* a Si dangling bond (backed by two Si and one Ge) near the interface of SiO2 on Si0.5Ge0.5(001) strained to Si, 0.8 Å into the Si0.5Ge0.5 from interface 2, total charge +1, reaction: Si-H + H on an anion → bare Si + H2: DFT-HSE06 (remark: one path at one site in one model; the H2 is bound to the site; this method missed its lab check) energy of the transition state measured from the separated neutral dangling bond, H2 gas molecule and hole at the top of the Si0.5Ge0.5 valence band 0.83 eV, product-state energy referenced to the neutral dangling bond alone, gaseous H2 and a hole at the valence band edge of Si0.5Ge0.5 0.56 eV